Computed values

formula  space group  system  method  remark  substitution energy E_sub [eV]
ordered Sn0.375Si0.625  I-42m  In_Sn (site 2 of 2), substituted fraction x = 1/15  hybrid DFT (HSE06)  doubtful: it includes the strain energy of another functional's geometry  0.8